Relaxed structures from a DFT study of an adlayer of atomic O on Al-terminated Ni2Al3(10-11)

They can include metastable forms and reference structures, such as a clean host or a free molecule. Learned potentials proposed many of the starting structures, and made any amorphous part.

A slab (Al60Ni30O), relaxed in rev-vdW-DF2 with the first 50 atoms held:
91
Lattice="11.7163 0 0 -5.5533 10.3166 0 0 0 22.5" pbc="T T F"
Al 5.361 1.13 6
Al 1.908 3.193 6
Al -1.546 5.256 6
Al 6.716 7.32 6
Al 3.262 9.383 6
Al 2.685 0.572 6.107
Al 8.154 1.882 6.054
Al -0.769 2.635 6.107
Al 4.7 3.946 6.054
Al 7.493 4.698 6.107
Al 1.246 6.009 6.054
Al 4.039 6.762 6.107
Al -2.208 8.072 6.054
Al 0.585 8.825 6.107
Al 6.055 10.136 6.054
Ni 9.837 0.777 7.418
Ni 6.383 2.841 7.418
Ni 2.929 4.904 7.418
Ni -0.524 6.967 7.418
Ni -3.978 9.031 7.418
Ni 7.162 0.221 7.528
Ni 3.708 2.284 7.528
Ni 0.254 4.348 7.528
Ni -3.2 6.411 7.528
Ni 5.063 8.474 7.528
Al 2.598 0.427 8.839
Al -0.856 2.49 8.839
Al 7.407 4.553 8.839
Al 3.953 6.617 8.839
Al 0.499 8.68 8.839
Al 5.391 1.179 8.892
Al 8.184 1.932 8.946
Al 1.937 3.243 8.892
Al 4.73 3.995 8.946
Al -1.517 5.306 8.892
Al 1.276 6.059 8.946
Al 6.746 7.369 8.892
Al -2.178 8.122 8.946
Al 3.292 9.433 8.892
Al 6.085 10.185 8.946
Ni 7.074 0.074 10.257
Ni 3.62 2.138 10.257
Ni 0.166 4.201 10.257
Ni -3.287 6.264 10.257
Ni 4.975 8.328 10.257
Ni 0.945 1.582 10.366
Ni 9.207 3.645 10.366
Ni 5.753 5.708 10.366
Ni 2.299 7.771 10.366
Ni -1.155 9.835 10.366
Al 8.091 1.806 11.636
Al 4.652 3.875 11.644
Al 1.193 5.92 11.648
Al -2.239 7.993 11.645
Al 2.607 0.426 11.709
Al -0.838 2.529 11.721
Al 1.967 3.281 11.743
Al 7.402 4.555 11.696
Al 6.805 7.408 11.742
Al 0.502 8.704 11.704
Al 3.307 9.487 11.735
Al 5.997 10.034 11.675
Al 5.403 1.222 11.792
Al -1.499 5.348 11.776
Al 3.998 6.677 11.77
Ni 0.848 1.441 13.134
Ni 2.198 7.605 13.136
Ni 9.887 0.851 13.226
Ni 9.084 3.446 13.194
Ni 2.943 4.967 13.234
Ni 6.436 2.932 13.311
Ni 5.625 5.526 13.269
Ni -0.469 7.069 13.257
Ni -3.948 9.119 13.321
Ni -1.276 9.636 13.254
Al 7.99 1.518 14.399
Al 1.773 3.244 14.442
Al 4.463 3.612 14.408
Al 7.587 4.903 14.378
Al 6.278 7.558 14.35
Al -2.47 7.677 14.385
Al 0.703 8.911 14.444
Al 3.463 9.238 14.396
Al 2.727 0.717 14.452
Al 5.36 1.094 14.515
Al -0.811 2.607 14.536
Al -1.414 5.158 14.465
Al 1.131 5.879 14.483
Al 3.89 6.629 14.639
Al 6.004 10.136 14.556
O -2.904 6.044 15.182

A slab (Al60Ni30O), relaxed in rev-vdW-DF2 with the first 50 atoms held:
91
Lattice="11.7163 0 0 -5.5533 10.3166 0 0 0 22.5" pbc="T T F"
Al 5.361 1.13 6
Al 1.908 3.193 6
Al -1.546 5.256 6
Al 6.716 7.32 6
Al 3.262 9.383 6
Al 2.685 0.572 6.107
Al 8.154 1.882 6.054
Al -0.769 2.635 6.107
Al 4.7 3.946 6.054
Al 7.493 4.698 6.107
Al 1.246 6.009 6.054
Al 4.039 6.762 6.107
Al -2.208 8.072 6.054
Al 0.585 8.825 6.107
Al 6.055 10.136 6.054
Ni 9.837 0.777 7.418
Ni 6.383 2.841 7.418
Ni 2.929 4.904 7.418
Ni -0.524 6.967 7.418
Ni -3.978 9.031 7.418
Ni 7.162 0.221 7.528
Ni 3.708 2.284 7.528
Ni 0.254 4.348 7.528
Ni -3.2 6.411 7.528
Ni 5.063 8.474 7.528
Al 2.598 0.427 8.839
Al -0.856 2.49 8.839
Al 7.407 4.553 8.839
Al 3.953 6.617 8.839
Al 0.499 8.68 8.839
Al 5.391 1.179 8.892
Al 8.184 1.932 8.946
Al 1.937 3.243 8.892
Al 4.73 3.995 8.946
Al -1.517 5.306 8.892
Al 1.276 6.059 8.946
Al 6.746 7.369 8.892
Al -2.178 8.122 8.946
Al 3.292 9.433 8.892
Al 6.085 10.185 8.946
Ni 7.074 0.074 10.257
Ni 3.62 2.138 10.257
Ni 0.166 4.201 10.257
Ni -3.287 6.264 10.257
Ni 4.975 8.328 10.257
Ni 0.945 1.582 10.366
Ni 9.207 3.645 10.366
Ni 5.753 5.708 10.366
Ni 2.299 7.771 10.366
Ni -1.155 9.835 10.366
Al 4.646 3.875 11.647
Al -2.252 8.002 11.639
Al 6.027 10.056 11.64
Al 2.617 0.431 11.718
Al 8.092 1.796 11.655
Al -0.824 2.531 11.73
Al 7.405 4.566 11.704
Al -1.51 5.358 11.721
Al 1.179 5.904 11.702
Al 3.965 6.619 11.702
Al 3.344 9.483 11.72
Al 5.396 1.226 11.785
Al 1.973 3.284 11.783
Al 6.772 7.407 11.783
Al 0.522 8.751 11.77
Ni -0.478 7.021 13.148
Ni 2.214 7.635 13.087
Ni 9.886 0.862 13.234
Ni 0.839 1.407 13.221
Ni 9.107 3.465 13.176
Ni 5.633 5.506 13.237
Ni 6.422 2.925 13.286
Ni -3.912 9.119 13.294
Ni -1.25 9.603 13.317
Ni 2.933 5.042 13.351
Al 2.789 0.768 14.427
Al 4.439 3.558 14.382
Al 7.595 4.806 14.427
Al -1.402 5.174 14.381
Al 4.082 6.91 14.422
Al -2.374 7.682 14.384
Al 3.161 9.429 14.375
Al 5.86 9.837 14.399
Al 5.483 1.008 14.484
Al 8.049 1.696 14.469
Al -0.801 2.604 14.532
Al 1.723 3.324 14.478
Al 6.703 7.304 14.49
Al 0.563 8.647 14.737
Al 1.184 6.077 14.753
O 0.881 7.37 15.919

A slab (Al60Ni30O3), relaxed in rev-vdW-DF2 with the first 50 atoms held:
93
Lattice="11.7163 0 0 -5.5533 10.3166 0 0 0 22.5" pbc="T T F"
Al 5.361 1.13 6
Al 1.908 3.193 6
Al -1.546 5.256 6
Al 6.716 7.32 6
Al 3.262 9.383 6
Al 2.685 0.572 6.107
Al 8.154 1.882 6.054
Al -0.769 2.635 6.107
Al 4.7 3.946 6.054
Al 7.493 4.698 6.107
Al 1.246 6.009 6.054
Al 4.039 6.762 6.107
Al -2.208 8.072 6.054
Al 0.585 8.825 6.107
Al 6.055 10.136 6.054
Ni 9.837 0.777 7.418
Ni 6.383 2.841 7.418
Ni 2.929 4.904 7.418
Ni -0.524 6.967 7.418
Ni -3.978 9.031 7.418
Ni 7.162 0.221 7.528
Ni 3.708 2.284 7.528
Ni 0.254 4.348 7.528
Ni -3.2 6.411 7.528
Ni 5.063 8.474 7.528
Al 2.598 0.427 8.839
Al -0.856 2.49 8.839
Al 7.407 4.553 8.839
Al 3.953 6.617 8.839
Al 0.499 8.68 8.839
Al 5.391 1.179 8.892
Al 8.184 1.932 8.946
Al 1.937 3.243 8.892
Al 4.73 3.995 8.946
Al -1.517 5.306 8.892
Al 1.276 6.059 8.946
Al 6.746 7.369 8.892
Al -2.178 8.122 8.946
Al 3.292 9.433 8.892
Al 6.085 10.185 8.946
Ni 7.074 0.074 10.257
Ni 3.62 2.138 10.257
Ni 0.166 4.201 10.257
Ni -3.287 6.264 10.257
Ni 4.975 8.328 10.257
Ni 0.945 1.582 10.366
Ni 9.207 3.645 10.366
Ni 5.753 5.708 10.366
Ni 2.299 7.771 10.366
Ni -1.155 9.835 10.366
Al 8.125 1.798 11.643
Al 1.177 5.946 11.632
Al -2.243 8.011 11.647
Al 5.454 1.22 11.741
Al -0.853 2.504 11.678
Al 1.932 3.327 11.701
Al 4.636 3.844 11.701
Al 7.401 4.541 11.684
Al 6.813 7.405 11.71
Al 0.491 8.676 11.693
Al 6.007 10.038 11.679
Al 2.658 0.493 11.803
Al -1.505 5.356 11.786
Al 3.971 6.666 11.751
Al 3.312 9.474 11.777
Ni 0.869 1.439 13.122
Ni 5.656 5.601 13.135
Ni 9.088 3.457 13.208
Ni 2.972 4.95 13.236
Ni 2.179 7.571 13.173
Ni -3.99 9.091 13.248
Ni 9.905 0.894 13.255
Ni 6.429 2.938 13.339
Ni -0.467 7.077 13.295
Ni -1.269 9.651 13.268
Al 2.421 2.861 14.236
Al 4.856 1.412 14.324
Al 6.237 7.59 14.293
Al 7.902 1.475 14.382
Al -0.613 2.77 14.367
Al 7.542 4.901 14.366
Al 1.056 5.612 14.386
Al -2.472 7.721 14.4
Al 0.692 9.011 14.388
Al 3.464 9.249 14.449
Al -1.552 5.253 14.459
Al 5.992 10.197 14.615
Al 4.736 4.028 14.651
Al 3.845 6.633 14.667
Al 2.536 0.312 14.766
O -0.104 4.358 15.192
O -3.028 6.104 15.203
O 1.953 10.141 15.156

A slab (Al60Ni30O3), relaxed in rev-vdW-DF2 with the first 50 atoms held:
93
Lattice="11.7163 0 0 -5.5533 10.3166 0 0 0 22.5" pbc="T T F"
Al 5.361 1.13 6
Al 1.908 3.193 6
Al -1.546 5.256 6
Al 6.716 7.32 6
Al 3.262 9.383 6
Al 2.685 0.572 6.107
Al 8.154 1.882 6.054
Al -0.769 2.635 6.107
Al 4.7 3.946 6.054
Al 7.493 4.698 6.107
Al 1.246 6.009 6.054
Al 4.039 6.762 6.107
Al -2.208 8.072 6.054
Al 0.585 8.825 6.107
Al 6.055 10.136 6.054
Ni 9.837 0.777 7.418
Ni 6.383 2.841 7.418
Ni 2.929 4.904 7.418
Ni -0.524 6.967 7.418
Ni -3.978 9.031 7.418
Ni 7.162 0.221 7.528
Ni 3.708 2.284 7.528
Ni 0.254 4.348 7.528
Ni -3.2 6.411 7.528
Ni 5.063 8.474 7.528
Al 2.598 0.427 8.839
Al -0.856 2.49 8.839
Al 7.407 4.553 8.839
Al 3.953 6.617 8.839
Al 0.499 8.68 8.839
Al 5.391 1.179 8.892
Al 8.184 1.932 8.946
Al 1.937 3.243 8.892
Al 4.73 3.995 8.946
Al -1.517 5.306 8.892
Al 1.276 6.059 8.946
Al 6.746 7.369 8.892
Al -2.178 8.122 8.946
Al 3.292 9.433 8.892
Al 6.085 10.185 8.946
Ni 7.074 0.074 10.257
Ni 3.62 2.138 10.257
Ni 0.166 4.201 10.257
Ni -3.287 6.264 10.257
Ni 4.975 8.328 10.257
Ni 0.945 1.582 10.366
Ni 9.207 3.645 10.366
Ni 5.753 5.708 10.366
Ni 2.299 7.771 10.366
Ni -1.155 9.835 10.366
Al 5.981 10.055 11.64
Al 2.644 0.476 11.737
Al 8.131 1.807 11.652
Al -0.844 2.551 11.739
Al 1.963 3.289 11.745
Al 4.647 3.834 11.7
Al 7.413 4.532 11.689
Al 1.193 5.915 11.66
Al 3.959 6.653 11.721
Al 6.787 7.416 11.726
Al -2.255 8.009 11.65
Al 0.493 8.67 11.701
Al 5.455 1.219 11.755
Al -1.506 5.371 11.758
Al 3.3 9.476 11.76
Ni 5.689 5.611 13.044
Ni 0.849 1.411 13.08
Ni 9.879 0.863 13.222
Ni 3.027 4.94 13.25
Ni 2.193 7.591 13.178
Ni -3.975 9.096 13.184
Ni 9.097 3.452 13.316
Ni -1.274 9.668 13.289
Ni 6.401 2.952 13.395
Ni -0.465 7.045 13.351
Al 4.892 1.43 14.38
Al 7.909 1.492 14.405
Al 2.06 3.08 14.4
Al 7.61 4.938 14.381
Al -1.258 5.062 14.421
Al 6.502 7.436 14.424
Al -2.46 7.689 14.402
Al 0.677 9.044 14.399
Al 3.413 9.284 14.435
Al -0.659 2.529 14.548
Al 1.236 5.776 14.478
Al 5.961 10.055 14.505
Al 2.487 0.373 14.554
Al 3.983 6.72 14.584
Al 4.812 4.175 14.667
O 3.263 1.878 15.24
O 7.973 6.575 15.19
O 1.931 10.169 15.182

A slab (Al60Ni30O3), relaxed in rev-vdW-DF2 with the first 50 atoms held:
93
Lattice="11.7163 0 0 -5.5533 10.3166 0 0 0 22.5" pbc="T T F"
Al 5.361 1.13 6
Al 1.908 3.193 6
Al -1.546 5.256 6
Al 6.716 7.32 6
Al 3.262 9.383 6
Al 2.685 0.572 6.107
Al 8.154 1.882 6.054
Al -0.769 2.635 6.107
Al 4.7 3.946 6.054
Al 7.493 4.698 6.107
Al 1.246 6.009 6.054
Al 4.039 6.762 6.107
Al -2.208 8.072 6.054
Al 0.585 8.825 6.107
Al 6.055 10.136 6.054
Ni 9.837 0.777 7.418
Ni 6.383 2.841 7.418
Ni 2.929 4.904 7.418
Ni -0.524 6.967 7.418
Ni -3.978 9.031 7.418
Ni 7.162 0.221 7.528
Ni 3.708 2.284 7.528
Ni 0.254 4.348 7.528
Ni -3.2 6.411 7.528
Ni 5.063 8.474 7.528
Al 2.598 0.427 8.839
Al -0.856 2.49 8.839
Al 7.407 4.553 8.839
Al 3.953 6.617 8.839
Al 0.499 8.68 8.839
Al 5.391 1.179 8.892
Al 8.184 1.932 8.946
Al 1.937 3.243 8.892
Al 4.73 3.995 8.946
Al -1.517 5.306 8.892
Al 1.276 6.059 8.946
Al 6.746 7.369 8.892
Al -2.178 8.122 8.946
Al 3.292 9.433 8.892
Al 6.085 10.185 8.946
Ni 7.074 0.074 10.257
Ni 3.62 2.138 10.257
Ni 0.166 4.201 10.257
Ni -3.287 6.264 10.257
Ni 4.975 8.328 10.257
Ni 0.945 1.582 10.366
Ni 9.207 3.645 10.366
Ni 5.753 5.708 10.366
Ni 2.299 7.771 10.366
Ni -1.155 9.835 10.366
Al 1.182 5.938 11.647
Al -2.266 8.013 11.649
Al 5.469 1.212 11.737
Al 8.139 1.806 11.658
Al -0.852 2.52 11.704
Al 1.934 3.324 11.704
Al 4.647 3.825 11.693
Al 7.413 4.548 11.695
Al 3.959 6.652 11.723
Al 6.78 7.407 11.737
Al 0.489 8.663 11.7
Al 6.006 10.051 11.654
Al 2.672 0.501 11.791
Al -1.496 5.372 11.75
Al 3.31 9.474 11.784
Ni 0.881 1.416 13.12
Ni 5.649 5.576 13.083
Ni 3.008 4.945 13.227
Ni 2.189 7.564 13.209
Ni -3.968 9.111 13.181
Ni 9.912 0.883 13.283
Ni 6.443 2.929 13.33
Ni 9.099 3.464 13.303
Ni -1.258 9.636 13.258
Ni -0.472 7.053 13.353
Al 2.445 2.847 14.226
Al 4.859 1.408 14.313
Al 7.899 1.475 14.404
Al -0.557 2.706 14.401
Al 7.545 4.886 14.405
Al -1.446 5.192 14.427
Al 1.143 5.599 14.403
Al 6.508 7.429 14.409
Al -2.461 7.73 14.423
Al 0.691 9.029 14.392
Al 3.437 9.263 14.476
Al 6.001 10.061 14.54
Al 4.758 4.03 14.647
Al 3.98 6.674 14.585
Al 2.534 0.294 14.745
O 0.006 4.308 15.172
O 7.977 6.547 15.17
O 1.937 10.151 15.188

A slab (Al60Ni30O3), relaxed in rev-vdW-DF2 with the first 50 atoms held:
93
Lattice="11.7163 0 0 -5.5533 10.3166 0 0 0 22.5" pbc="T T F"
Al 5.361 1.13 6
Al 1.908 3.193 6
Al -1.546 5.256 6
Al 6.716 7.32 6
Al 3.262 9.383 6
Al 2.685 0.572 6.107
Al 8.154 1.882 6.054
Al -0.769 2.635 6.107
Al 4.7 3.946 6.054
Al 7.493 4.698 6.107
Al 1.246 6.009 6.054
Al 4.039 6.762 6.107
Al -2.208 8.072 6.054
Al 0.585 8.825 6.107
Al 6.055 10.136 6.054
Ni 9.837 0.777 7.418
Ni 6.383 2.841 7.418
Ni 2.929 4.904 7.418
Ni -0.524 6.967 7.418
Ni -3.978 9.031 7.418
Ni 7.162 0.221 7.528
Ni 3.708 2.284 7.528
Ni 0.254 4.348 7.528
Ni -3.2 6.411 7.528
Ni 5.063 8.474 7.528
Al 2.598 0.427 8.839
Al -0.856 2.49 8.839
Al 7.407 4.553 8.839
Al 3.953 6.617 8.839
Al 0.499 8.68 8.839
Al 5.391 1.179 8.892
Al 8.184 1.932 8.946
Al 1.937 3.243 8.892
Al 4.73 3.995 8.946
Al -1.517 5.306 8.892
Al 1.276 6.059 8.946
Al 6.746 7.369 8.892
Al -2.178 8.122 8.946
Al 3.292 9.433 8.892
Al 6.085 10.185 8.946
Ni 7.074 0.074 10.257
Ni 3.62 2.138 10.257
Ni 0.166 4.201 10.257
Ni -3.287 6.264 10.257
Ni 4.975 8.328 10.257
Ni 0.945 1.582 10.366
Ni 9.207 3.645 10.366
Ni 5.753 5.708 10.366
Ni 2.299 7.771 10.366
Ni -1.155 9.835 10.366
Al 8.114 1.801 11.642
Al 1.194 5.935 11.642
Al 2.634 0.486 11.747
Al 5.438 1.228 11.73
Al -0.858 2.501 11.686
Al 1.958 3.307 11.73
Al 4.637 3.839 11.701
Al 7.426 4.561 11.721
Al 3.95 6.637 11.721
Al 6.777 7.422 11.712
Al -2.244 7.987 11.65
Al 0.51 8.683 11.686
Al 5.997 10.063 11.65
Al -1.492 5.345 11.775
Al 3.314 9.473 11.775
Ni 5.69 5.603 13.045
Ni 0.859 1.426 13.2
Ni 9.078 3.443 13.235
Ni 2.183 7.562 13.235
Ni -3.961 9.059 13.214
Ni -1.251 9.686 13.2
Ni 9.894 0.889 13.27
Ni 6.374 2.933 13.335
Ni 3.016 4.94 13.335
Ni -0.453 7.071 13.27
Al 4.968 1.371 14.351
Al 7.899 1.528 14.397
Al -0.621 2.781 14.394
Al 2.306 2.961 14.35
Al 1.055 5.616 14.396
Al 6.699 7.292 14.424
Al 0.644 9.025 14.394
Al 7.511 4.736 14.535
Al -1.647 5.308 14.473
Al 4.064 6.794 14.535
Al -2.308 7.87 14.469
Al 3.356 9.319 14.473
Al 5.925 9.951 14.469
Al 2.534 0.318 14.581
Al 4.835 4.171 14.7
O -0.159 4.415 15.179
O 1.864 10.206 15.179
O 3.397 1.764 15.293

A slab (Al60Ni30O5), relaxed in rev-vdW-DF2 with the first 50 atoms held:
95
Lattice="11.7163 0 0 -5.5533 10.3166 0 0 0 22.5" pbc="T T F"
Al 5.361 1.13 6
Al 1.908 3.193 6
Al -1.546 5.256 6
Al 6.716 7.32 6
Al 3.262 9.383 6
Al 2.685 0.572 6.107
Al 8.154 1.882 6.054
Al -0.769 2.635 6.107
Al 4.7 3.946 6.054
Al 7.493 4.698 6.107
Al 1.246 6.009 6.054
Al 4.039 6.762 6.107
Al -2.208 8.072 6.054
Al 0.585 8.825 6.107
Al 6.055 10.136 6.054
Ni 9.837 0.777 7.418
Ni 6.383 2.841 7.418
Ni 2.929 4.904 7.418
Ni -0.524 6.967 7.418
Ni -3.978 9.031 7.418
Ni 7.162 0.221 7.528
Ni 3.708 2.284 7.528
Ni 0.254 4.348 7.528
Ni -3.2 6.411 7.528
Ni 5.063 8.474 7.528
Al 2.598 0.427 8.839
Al -0.856 2.49 8.839
Al 7.407 4.553 8.839
Al 3.953 6.617 8.839
Al 0.499 8.68 8.839
Al 5.391 1.179 8.892
Al 8.184 1.932 8.946
Al 1.937 3.243 8.892
Al 4.73 3.995 8.946
Al -1.517 5.306 8.892
Al 1.276 6.059 8.946
Al 6.746 7.369 8.892
Al -2.178 8.122 8.946
Al 3.292 9.433 8.892
Al 6.085 10.185 8.946
Ni 7.074 0.074 10.257
Ni 3.62 2.138 10.257
Ni 0.166 4.201 10.257
Ni -3.287 6.264 10.257
Ni 4.975 8.328 10.257
Ni 0.945 1.582 10.366
Ni 9.207 3.645 10.366
Ni 5.753 5.708 10.366
Ni 2.299 7.771 10.366
Ni -1.155 9.835 10.366
Al 8.123 1.808 11.646
Al 1.213 5.921 11.647
Al 5.977 10.064 11.626
Al 2.595 0.449 11.714
Al 5.451 1.235 11.707
Al -0.868 2.485 11.676
Al 4.639 3.864 11.69
Al -1.465 5.35 11.739
Al 3.941 6.623 11.672
Al 6.771 7.444 11.698
Al -2.252 7.966 11.712
Al 0.497 8.661 11.685
Al 1.956 3.28 11.774
Al 7.451 4.584 11.752
Al 3.303 9.476 11.773
Ni 0.814 1.386 13.143
Ni 5.715 5.62 13.083
Ni -1.23 9.781 13.105
Ni 2.169 7.585 13.22
Ni 9.888 0.891 13.269
Ni 6.329 2.899 13.297
Ni 9.114 3.468 13.263
Ni 3.013 5.006 13.27
Ni -3.916 9.021 13.285
Ni -0.489 7.054 13.37
Al 4.879 1.419 14.34
Al 7.108 7.077 14.323
Al 7.914 1.55 14.406
Al -0.639 2.798 14.4
Al 2.125 3.084 14.446
Al -1.911 5.487 14.38
Al 1.041 5.614 14.413
Al 4.184 6.906 14.377
Al 0.632 9.055 14.386
Al 3.26 9.389 14.444
Al 5.86 9.793 14.388
Al 2.431 0.426 14.56
Al 7.378 4.435 14.62
Al 4.711 4.194 14.662
Al -2.047 8.268 14.685
O 0.622 3.947 15.178
O 4.719 8.506 15.182
O 1.799 10.253 15.201
O 3.307 1.851 15.279
O 8.208 5.922 15.285

A slab (Al60Ni30O5), relaxed in rev-vdW-DF2 with the first 50 atoms held:
95
Lattice="11.7163 0 0 -5.5533 10.3166 0 0 0 22.5" pbc="T T F"
Al 5.361 1.13 6
Al 1.908 3.193 6
Al -1.546 5.256 6
Al 6.716 7.32 6
Al 3.262 9.383 6
Al 2.685 0.572 6.107
Al 8.154 1.882 6.054
Al -0.769 2.635 6.107
Al 4.7 3.946 6.054
Al 7.493 4.698 6.107
Al 1.246 6.009 6.054
Al 4.039 6.762 6.107
Al -2.208 8.072 6.054
Al 0.585 8.825 6.107
Al 6.055 10.136 6.054
Ni 9.837 0.777 7.418
Ni 6.383 2.841 7.418
Ni 2.929 4.904 7.418
Ni -0.524 6.967 7.418
Ni -3.978 9.031 7.418
Ni 7.162 0.221 7.528
Ni 3.708 2.284 7.528
Ni 0.254 4.348 7.528
Ni -3.2 6.411 7.528
Ni 5.063 8.474 7.528
Al 2.598 0.427 8.839
Al -0.856 2.49 8.839
Al 7.407 4.553 8.839
Al 3.953 6.617 8.839
Al 0.499 8.68 8.839
Al 5.391 1.179 8.892
Al 8.184 1.932 8.946
Al 1.937 3.243 8.892
Al 4.73 3.995 8.946
Al -1.517 5.306 8.892
Al 1.276 6.059 8.946
Al 6.746 7.369 8.892
Al -2.178 8.122 8.946
Al 3.292 9.433 8.892
Al 6.085 10.185 8.946
Ni 7.074 0.074 10.257
Ni 3.62 2.138 10.257
Ni 0.166 4.201 10.257
Ni -3.287 6.264 10.257
Ni 4.975 8.328 10.257
Ni 0.945 1.582 10.366
Ni 9.207 3.645 10.366
Ni 5.753 5.708 10.366
Ni 2.299 7.771 10.366
Ni -1.155 9.835 10.366
Al 1.189 5.919 11.631
Al 2.633 0.441 11.726
Al 8.12 1.813 11.662
Al -0.869 2.506 11.682
Al 1.967 3.289 11.737
Al 4.669 3.845 11.687
Al 7.428 4.552 11.712
Al -1.491 5.357 11.749
Al 3.951 6.66 11.709
Al 6.806 7.426 11.704
Al -2.246 7.993 11.662
Al 0.476 8.664 11.686
Al 5.969 10.054 11.675
Al 5.445 1.219 11.751
Al 3.292 9.477 11.778
Ni 0.885 1.466 13.031
Ni 5.667 5.663 13.083
Ni 2.142 7.58 13.146
Ni 3.014 4.926 13.197
Ni 9.897 0.889 13.264
Ni 9.088 3.471 13.317
Ni -0.486 7.055 13.33
Ni -4.055 9.106 13.277
Ni -1.266 9.666 13.299
Ni 6.415 2.93 13.387
Al 6.21 7.619 14.32
Al 4.949 1.395 14.4
Al 7.933 1.482 14.432
Al -0.596 2.79 14.405
Al 2.144 3.063 14.407
Al 7.46 4.952 14.413
Al -1.651 5.325 14.432
Al 1.063 5.63 14.409
Al -2.503 7.805 14.418
Al 0.716 9.014 14.403
Al 3.472 9.271 14.447
Al 2.518 0.409 14.549
Al 11.6 0.073 14.632
Al 4.782 4.129 14.618
Al 3.759 6.601 14.561
O 0.686 3.937 15.177
O -3.11 6.203 15.188
O 1.977 10.137 15.197
O 3.33 1.878 15.267
O 4.642 8.028 15.271

A slab (Al60Ni30O5), relaxed in rev-vdW-DF2 with the first 50 atoms held:
95
Lattice="11.7163 0 0 -5.5533 10.3166 0 0 0 22.5" pbc="T T F"
Al 5.361 1.13 6
Al 1.908 3.193 6
Al -1.546 5.256 6
Al 6.716 7.32 6
Al 3.262 9.383 6
Al 2.685 0.572 6.107
Al 8.154 1.882 6.054
Al -0.769 2.635 6.107
Al 4.7 3.946 6.054
Al 7.493 4.698 6.107
Al 1.246 6.009 6.054
Al 4.039 6.762 6.107
Al -2.208 8.072 6.054
Al 0.585 8.825 6.107
Al 6.055 10.136 6.054
Ni 9.837 0.777 7.418
Ni 6.383 2.841 7.418
Ni 2.929 4.904 7.418
Ni -0.524 6.967 7.418
Ni -3.978 9.031 7.418
Ni 7.162 0.221 7.528
Ni 3.708 2.284 7.528
Ni 0.254 4.348 7.528
Ni -3.2 6.411 7.528
Ni 5.063 8.474 7.528
Al 2.598 0.427 8.839
Al -0.856 2.49 8.839
Al 7.407 4.553 8.839
Al 3.953 6.617 8.839
Al 0.499 8.68 8.839
Al 5.391 1.179 8.892
Al 8.184 1.932 8.946
Al 1.937 3.243 8.892
Al 4.73 3.995 8.946
Al -1.517 5.306 8.892
Al 1.276 6.059 8.946
Al 6.746 7.369 8.892
Al -2.178 8.122 8.946
Al 3.292 9.433 8.892
Al 6.085 10.185 8.946
Ni 7.074 0.074 10.257
Ni 3.62 2.138 10.257
Ni 0.166 4.201 10.257
Ni -3.287 6.264 10.257
Ni 4.975 8.328 10.257
Ni 0.945 1.582 10.366
Ni 9.207 3.645 10.366
Ni 5.753 5.708 10.366
Ni 2.299 7.771 10.366
Ni -1.155 9.835 10.366
Al 1.167 5.929 11.641
Al 2.659 0.465 11.743
Al 5.454 1.21 11.746
Al 8.132 1.806 11.665
Al -0.866 2.522 11.696
Al 1.963 3.318 11.696
Al 4.669 3.818 11.698
Al 7.419 4.54 11.702
Al 3.94 6.622 11.683
Al 6.778 7.419 11.742
Al -2.26 8.003 11.654
Al 0.484 8.662 11.69
Al 5.99 10.068 11.662
Al -1.505 5.362 11.755
Al 3.307 9.471 11.781
Ni 5.666 5.619 13.046
Ni 0.918 1.486 13.063
Ni 2.183 7.563 13.172
Ni -4.011 9.124 13.205
Ni 9.924 0.88 13.279
Ni 9.078 3.475 13.325
Ni 3.018 4.887 13.264
Ni -0.495 7.06 13.337
Ni -1.231 9.634 13.268
Ni 6.439 2.905 13.367
Al 2.315 2.94 14.308
Al 5.005 1.344 14.388
Al 7.954 1.464 14.439
Al -0.569 2.717 14.401
Al 7.534 4.961 14.428
Al -1.445 5.2 14.441
Al 1.136 5.653 14.396
Al 6.43 7.506 14.434
Al -2.491 7.733 14.438
Al 0.741 9.004 14.412
Al 3.915 6.629 14.478
Al 3.525 9.249 14.468
Al 2.569 0.285 14.605
Al 4.873 4.125 14.645
Al 6.083 10.284 14.574
O 0.035 4.322 15.164
O 7.89 6.636 15.209
O 2.02 10.112 15.207
O 3.395 1.773 15.274
O 4.783 8.024 15.264
